DFT-r2SCAN gives Ag$_{3}$B in P6$_{3}$22 (at the lattice parameters of Pd$_{3}$B) a DOS near E$_{F}$ (about ±0.2 eV) of 0.165 states/eV per atom.
DFT-r2SCAN predicts that Mg3ZnSTe3 in R3m has a density ρ of 3.892 g/cm³, an average nearest-neighbor distance of 2.615 angstrom, a lattice parameter along the a axis of 4.360 angstrom, a c-axis length of 43.01 angstrom and a mean distance between the magnesium site and the 4 closest atoms of 2.687 angstrom.
DFT-PBEsol gives N$_{4}$Ru$_{2}$TiZr in Pmmm (remark: without LO-TO splitting) a highest Γ-point phonon frequency of 582 cm^-1.
DFT-HSE06 gives CoGeN2 in P63/mmc a ΔE$_{f}$ of 0.6 eV atom⁻¹.
DFT-PBEsol predicts that BeKSb in P$\bar{6}$m2 has a harmonic average of the effective mass of holes over crystal directions of 0.306 mₑ, an isotropic shear modulus μ (Hill approximation) of 24.58 GPa, a modulus of elasticity (Hill average) of 59.39 GPa, a C$_{11}$ of 103.0 GPa and a C$_{12}$ of 26.77 GPa.
BEEF-vdW predicts that Ga$_{2}$SeTe in R$\bar{3}$m has a ΔE$_{f}$ of -0.3 eV atom⁻¹.
r2SCAN+D3(BJ) gives 1T-VTe2 in P-3m1 (+4.5% shear strain between [1-100] and [11-20]) a lowest zone-center optical phonon frequency (negative if imaginary) of 102.2 cm^-1.
PET-OMat-S (machine-learned potential) gives AuGaSe$_{2}$ in P4$_{2}$/m (+2% (110) biaxial strain) (remark: without LO-TO splitting) a highest Γ-point phonon frequency of 265 cm^-1.
DFT (LDA) predicts that FeGa2S4 in C2/m (remark: doubtful: it includes the strain energy of another functional's geometry) has a ΔE$_{f}$ of -0.7 eV atom⁻¹.
r2SCAN+SOC gives InNZr$_{2}$ in P6$_{3}$/mmc a DOS near E$_{F}$ (about ±0.2 eV) of 0.402 states/eV per atom.
r2SCAN+D3(BJ)-ATM gives RaInO6I in P312 a static dielectric constant κ of 9.
r2SCAN-L gives Ga$_{6}$In$_{2}$SSe$_{7}$ in P3m1 a CBM effective mass of 0.17 mₑ.
DFT-r2SCAN predicts that Be2CdZnS4 in P3m1 has a lowest zone-center optical phonon frequency (negative if imaginary) of 44.43 cm^-1, a mean high-frequency relative permittivity of 5.258, an orientationally averaged refractive index in the long-wavelength limit of 2.293 and a linear birefringence (e-ray index minus o-ray index) of 0.098.
TM predicts that LiLaTe2 in P3m1 (remark: doubtful: the cell isn't fully relaxed) has a V/N of 34 Å^3/atom.
DFT-HSE06 gives Ti3NbAl4 in Pm a B$_{0}$ of 134 GPa.
rev-vdW-DF2 predicts that gamma-InSe in R3m (remark: without LO-TO splitting) has a highest Γ-point phonon frequency of 217 cm^-1. Experimentally, it has a highest zone-centre phonon of 225 cm⁻¹ (γ (3R), single crystal, A1 nonpolar mode, Raman scattering).